Simulation summary

According to WC, the neutral V(Tl) defect (4-fold site) in monoclinic Tl₂CO₃ [No. 12] (36-site supercell, all Δμ = 0 relative to the elemental phases) (remark: doubtful: it includes the strain energy of another functional's geometry) has a formation energy E_f of 2.37 eV.
According to GAM, the neutral V(Ni) defect in a sheet of NiTeS (36-site supercell, all Δμ = 0 relative to the elemental phases) (remark: doubtful: it includes the strain energy of another functional's geometry) has a formation energy E_f of -0.64 eV.
At the r²SCAN+D3(BJ)-ATM level, the neutral Laᵢ defect in orthorhombic CsLa₂CuSe₄ [No. 63] (32-site supercell, all Δμ = 0 relative to the elemental phases) (remark: doubtful: it includes the strain energy of another functional's geometry) shows a formation energy E_f of 1.58 eV.
According to r²SCAN+rVV10, monoclinic CaV₂O₅ [No. 11] has a calculated energy separation between the highest filled and lowest empty states of 1.210 eV.
According to GW (G₀W₀@r²SCAN), triclinic Al₄Te₄BrClI₂ [No. 1] has a calculated band gap of 3.70 eV.
At the LDA level, monoclinic Bi₆O₃GeS₅ [No. 8] (distant pair) (remark: doubtful: it includes the strain energy of another functional's geometry) shows a pairwise interaction energy ΔE_int (positive = repulsive) of -1.138 eV.
According to HISS, the (100) facet of tetragonal YbAg₂Si₂ [No. 139] (thickness t = 8.3 Å) has a calculated band gap of 0.00 eV.
According to N12, the neutral V(Zr) defect (3-fold site) in monoclinic Zr₄CuN₂ [No. 11] (calculated in a cell of 28 atoms) has a density of states within about 0.4 eV of the Fermi energy of 0.599 states/eV per atom.
At the GGA-PBEsol level, the (100) facet of tetragonal CaRh₂Al₂ [No. 129] (thickness t = 4.3 Å) shows a work function φ of 3.14 eV.
At the SevenNet-l3i5 (machine-learned potential) level, orthorhombic NbCo₆Al₅ [No. 65] shows a formation energy from the elements of -0.56 eV per atom.
According to r²SCAN, a neutral Pt vacancy (site 1 of 4) in Mg2Pt9Ga [P4/mmm] (24-atom cell) has an avg. 1NN radial relaxation around the defect (+ outward, − inward) of -0.053 Å and a largest atomic shift in the host crystal of 0.086 Å.
According to HISS, the (11-20) facet of trigonal Ni₂Ag₂In₅Bi [No. 156] (thickness t = 4.5 Å) (remark: doubtful) has a density of states within about 0.2 eV of the Fermi energy of 0.355 states/eV per atom.